DFT results

compound	method	remark	E_segr vs the same defect in bulk CuAl₂ (<0 = bound) [eV]
diffusion of the pair of substitutional Mn and a vacancy on Al sites along the (211) twin boundary in θ-CuAl2	PBEsol	not checked against measurements	-0.67